| crystal | symmetry | system | method | remark | result |
|---|---|---|---|---|---|
| rhombohedral Cu4BaAs2 | R-3m | neutral barium vacancy, 28-atom cell | DFT (r2SCAN) | - | density of states within about 0.4 eV of the Fermi level 0.248 states/eV per atom |
| orthorhombic Al2CuAu6 | Fmmm | lead atom occupying an aluminum lattice site, 1 in 6 | hybrid DFT (HSE06) | - | density of states within about 0.4 eV of the Fermi level 0.259 states/eV per atom |
| monoclinic Cu3Ni2Pt | Pm | - | DFT (r2SCAN) | - | density of states within about 0.4 eV of the Fermi level 0.923 states/eV per atom |
| CrNi3 | P4/mmm | - | vdW-DF3-opt2 | - | density of states within about 0.4 eV of the Fermi level 1.444 states/eV per atom |
| monoclinic Pt2MgSi2 | C2/m | neutral carbon interstitial, 30-atom cell | OFR2 | - | density of states within about 0.4 eV of the Fermi level 0.268 states/eV per atom |
| Ti4MoSi3 | Cmmm | neutral Si vacancy (next to 1 Mo, 3 Si and 8 Ti), 32-atom cell | DFT (r2SCAN) | - | density of states within about 0.4 eV of the Fermi level 0.736 states/eV per atom |
| tetragonal SnPt4Ca2Si3 | P-4m2 | - | DFT (r2SCAN) | - | density of states within about 0.4 eV of the Fermi level 0.393 states/eV per atom |
| tetragonal GaZn2AuSr | I4mm | - | hybrid DFT (HSE06) | - | density of states within about 0.4 eV of the Fermi level 0.399 states/eV per atom |
| tetragonal AuCuBa2O4 | P4/mmm | - | DFT (r2SCAN) | doubtful | density of states within about 0.4 eV of the Fermi level 0.508 states/eV per atom |
| tetragonal Bi2AuLa | P4/nmm | barium atom occupying a lanthanum lattice site, 1 in 8 | r2SCAN+SOC | - | density of states within about 0.4 eV of the Fermi level 0.375 states/eV per atom |
| monoclinic Ga2Au5Ge2 | C2/m | zinc atom occupying a gallium lattice site, 1 in 6 | DFT (r2SCAN) | - | density of states within about 0.4 eV of the Fermi level 0.337 states/eV per atom |
| trigonal Pt3TeS3Se2 | P3m1 | neutral tellurium vacancy, 36-atom cell | r2SCAN+rVV10 | - | density of states within about 0.4 eV of the Fermi level 0.207 states/eV per atom |
| orthorhombic CrIrSc2O8 | Cmmm | chlorine atom occupying an oxygen lattice site (next to 1 Cr and 2 Sc), 12.5% Cl | PBEsol+SOC | - | density of states within about 0.4 eV of the Fermi level 0.410 states/eV per atom; net spin moment of the cell 1.701 μB; largest spin moment on one atom 1.977 μB; largest orbital moment on one atom, in size 0.159 μB |
| orthorhombic Ag2TeSe4 | Pbam | antimony atom occupying a selenium lattice site (2-fold site), 1 in 16 | hybrid DFT (HSE06) | doubtful: the cells may differ in a second way, such as a distortion that only some of them made, so their differences needn't come from the stated change | density of states within about 0.4 eV of the Fermi level 0.284 states/eV per atom |
| tetragonal AgAu2Pd9 | P4/mmm | neutral nitrogen interstitial, 24-atom cell | DFT (PBEsol) | - | density of states within about 0.4 eV of the Fermi level 1.064 states/eV per atom |
| cubic InZnScMg | F-43m | - | HISS | - | density of states within about 0.4 eV of the Fermi level 0.320 states/eV per atom |